| formula | space group | case | functional | surface energy γ [J/m2] |
|---|---|---|---|---|
| (10-10) wurtzite AlN surface | P63mc | 16.2 Å thick | PET-OMAD-S (machine-learned potential) | 2.25 |